| compound | symmetry | system | functional | result | experiment |
|---|---|---|---|---|---|
| Hf5Ru6Sn | Immm | neutral V_Ru defect (14-fold site), supercell size: 24 atoms, reference: pure elements | r²SCAN | formation energy 2.17 eV | - |
| YScIr | Pnma | (001) surface plane, 12.8 Å slab | GGA-PBEsol | density of states within about 0.2 eV of the Fermi level 0.978 states/eV per atom | - |
| Nb2WAlC2 | P6_3mc | Sn_Al defect, 1/8 substitution | r²SCAN | density of states within about 0.4 eV of the Fermi level 0.409 states/eV per atom | - |
| ordered BaHf0.5Zr0.5Sn2O7 | C2 | - | mBJ | computed band gap 4.23 eV | - |
| CrIrAl2 | Fm-3m | (110) surface plane, 6.4 Å slab | BEEF-vdW | work function 4.98 eV | - |
| YNbO4 | P2/c | - | HSE | computed smallest direct gap 5.428 eV | YNbO4 (C2/c): optical gap = 4.4 eV (luminescence excitation spectrum) |
| La4SbAs2Te | P2/m | - | r²SCAN | lattice constant a 7.758 Å; lattice constant b 4.477 Å; lattice constant c 7.840 Å | - |
| BeZn3S4 | P-43m | - | SCAN+rVV10 | formation energy -1.04 eV per atom | - |
| CaHOF | Pmn2_1 | (100) surface plane, 7.0 Å slab | GGA-PBEsol | electron affinity 1.66 eV | - |
| V4CuTe8 | F-43m | - | MS-PBEl | computed band gap 0.00 eV | - |
| CrSeI | P2_1/m | freestanding sheet, 2 ML | TM | electron affinity 4.32 eV | - |
| Nb4MoGe3 | I4/mcm | - | GGA-PBEsol | volume 16.0 Å³ per atom | - |